DFT results

Formula, Case, Method, Remark, Initial-state O 1s binding-energy shift (relative to its element's mean in the defect-free film) [eV], Initial-state O 1s binding-energy shift (relative to the same atom without the defect) [eV]
amorphous oxide with a metal composition of In:Ga:Zn = 5:1:6, "O atom (bonded to 1 In and 3 Zn; 2.66 Å from the defect) at an O vacancy holding two H (charge +2; as one H on metal and a hydroxyl; the missing O was bonded to 1 In and 2 Zn; nearest metals Zn at 1.9 Å, Zn at 2.0 Å, In at 2.2 Å, Zn at 2.7 Å and Zn at 3.1 Å)", DFT-r2SCAN, "not checked against measurements; a learned potential made the glass; without the cell's charged background, about 0.2 eV higher per unit of positive charge; with the core hole its sign may differ", -0.01, -0.13